First-principles data

r2SCAN+rVV10 predicts that Ti5Si3 (10-10) [P63/mcm] on top of Mg3P2O8 (011) [P21/c] has a shortest nearest-neighbor distance across the interface of 2.05 Å and an interface dipole potential of 0.02 eV.
r2SCAN+rVV10 predicts that Th (110) [Fm-3m] on top of AgAlS2 (101) [I-42d] has a shortest nearest-neighbor distance across the interface of 2.82 Å and an interface dipole potential of -1.00 eV.